First-principles data

formula	space group	case	method	remark	result
thermal ALD of Ir on Ir(111) from Ir(C2H4)2(acac), then O2, then H2	-	doses: 10 Pa for 2 s then 100 Pa for 10 s then 100 Pa for 10 s, with 5 s purges, acac: acetylacetonate	a mean-field microkinetic model on optB88-vdW//rev-vdW-DF2 (worse than guessing on published processes)	this model missed its lab check; the model has no sink for the precursor's carbon, so any that stays limits growth; no growth of Ir, with solid C favoured; that may be false, as this functional puts deposition too far uphill; not yet steady	net Ir GPC at 100 °C 0.00 atoms/nm²
W(110) (clean surface)	-	reaction HfCl4 → HfCl3* + Cl* at a full inhibitor layer of acetylacetone (enol) (bound by Hacac → C5H7O2* + ½ H2; 2.7 per nm²), less one molecule per cell,, 1.48 nm² of surface per supercell	r2SCAN+rVV10	-	length of the reacting Hf–Cl bond in the transition-state structure 2.99 angstrom; length of the reacting Hf–W bond in the transition-state structure 2.97 angstrom; length of the reacting Cl–W bond in the transition-state structure 2.51 angstrom
cubic BN	-	nitrogen-site chlorine, 1 × 10²⁰ cm⁻³ defects in the +1 charge state, 1 unpaired electron each, excluding scattering by free carriers	PBEsol (partly with r2SCAN force constants) + T-matrix and Boltzmann transport	the same calculation in r2SCAN missed its lab check on dopants that give free carriers; the defect's scattering is probably a little low; leaves out scattering by the defect's spin or reorientation; rough, as a distortion around the defect is nearly unstable; rough, as it relaxed to another structure than r2SCAN's; that move may be an artifact of one k-point	suppression of the phonon thermal conductivity at 300 K 63 %; increase in thermal resistivity at 300 K 2.0 m K/kW
the reaction MoO(NH)* → MoO* + NH* on Mo/N-terminated β-Mo2N(001)	-	-	harmonic transition-state theory on r2SCAN+rVV10//rev-vdW-DF2	the same calculation in rev-vdW-DF2 missed its lab check on barriers	log10(k$_f$/s⁻¹) at 200 °C -6.5; log10(k$_f$/s⁻¹) at 300 °C -3.1; log10(k$_f$/s⁻¹) at 400 °C -0.7; lg(k$_{rev}$/s⁻¹) at 300 °C, site-normalised, unit coverages 6.5
CrB-type CaSi	-	cell edges c, a, b in order of increasing length	RPBE + Boltzmann transport with electron-phonon scattering	the same calculation in r2SCAN missed its lab check	phonon-limited electrical resistivity along a at 295 K 39.6 μΩ-cm; ρ$_b$(295 K), phonon-limited 63.4 μΩ-cm; phonon-limited electrical resistivity along c at 295 K 23.6 μΩ-cm; resistivity due to phonon scattering at T = 295 K (1/σ$_{avg}$, with σ averaged over directions) 36.0 μΩ-cm; carrier mean free path of the electrons at 295 K, as the ρλ product over the electron-phonon resistivity 7.45 nm
amorphous InGaZnO4	-	Ga atom (bonded to 4 O at 1.79 to 1.91 Å), defect-free, quenched sample 5	HSE06 on r2SCAN geometries	such values missed their lab check; a learned potential made the glass	⁷¹Ga C_Q 22.5 MHz
the hcp Ru(0001) / 7 atomic planes of hcp Ti(0001) / hcp Ru(0001) junction	-	listed from the bottom up, matched at 16:13:16 surface cells, strained by up to 1.5%, each crystal's close-packed rows turned from the last one's by 14° then 14°	r2SCAN	an idealized interface	interfacial separation between Ti and the overlying Ru 2.15 angstrom; shortest Ti–Ru bond length at the upper Ti/Ru interface 2.32 angstrom
a-In–Ga–Zn–O with cation ratio In:Ga:Zn = 1:1:2	-	In atom (bonded to 5 O; 3.29 Å from the defect) at interstitial H (charge -1; as a hydroxyl; nearest metals Zn at 2.3 Å, Zn at 2.3 Å, Ga at 2.5 Å, Ga at 2.8 Å and In at 3.0 Å)	r2SCAN	such values missed their lab check, which had only other elements; a learned potential made the glass; metals trap two of the electrons, and in HSE06 such forms are almost never as stable as charge +1	C_Q (e²qQ/h) of ¹¹⁵In -158 MHz; EFG asymmetry parameter η 0.31
baddeleyite-type HfO$_2$	-	hafnium-site ruthenium, charge -3, spin 1/2, about C1 symmetry, nucleus: O with 3 Hf at 2.05 to 2.15 Å, 3.11 Å from the atom with the most spin	DD-PBE0 on HSE06 geometries	this charge is never the stable one	Fermi contact hyperfine coupling a$_{iso}$ of ¹⁷O -9.79 MHz; oxygen-17 anisotropic hyperfine constant b, defined by A∥ = a + 2b -2.77 MHz; ¹⁷O NQCC -0.74 MHz; integrated spin magnetization in the atom's Voronoi volume 0.023 electrons
[Cu(C$_3$H$_3$NS)(H$_2$O)$_5$]²⁺(aq)	-	octahedral, doublet, ligand bound by 1 ring N; ligand, in any protonation state: thiazole	ωB97M-V/SMD//B3LYP-D4 with 12 explicit outer waters	-	net IAO charge on the outer-sphere waters 0.49 e
wurtzite AlN	P63mc	Os on Al's site, charge +1, atom: N with 3 Al at 1.91 Å and 1 Os at 1.96 Å, 2.0 Å from the defect	r2SCAN	-	ground-state Bader charge of N -1.94 e; Bader charge difference Δq of N (defective minus pristine crystal) 0.46 e
reaction SbHCl$_2$(g) + e⁻ → SbCl$_2$⁺(g) + H(g) + 2e⁻	-	-	ωB97M-V//ωB97X-D3(BJ)	not checked against measurements	thermodynamic threshold energy at 0 K 10.90 eV